Task: estimate the r²SCAN+rVV10 result for InPS4 in C2/m.
Answer: shortest P–S distance 2.03 angstrom and shortest In–S distance 2.55 angstrom